Computed values

Formula	Space group	Functional	Result
SrTaO2N	Pmn21	r²SCAN	average Bader volume per Sr atom 15.9 Å^3; average Bader volume per Ta atom 9.3 Å^3; average Bader volume per O atom 12.8 Å^3; average Bader volume per N atom 14.7 Å^3
CaCuMg14O16	Pmmm	r²SCAN+U	average Bader volume per Ca atom 9.7 Å^3; average Bader volume per Cu atom 8.8 Å^3; average Bader volume per Mg atom 4.6 Å^3; average Bader volume per O atom 14.1 Å^3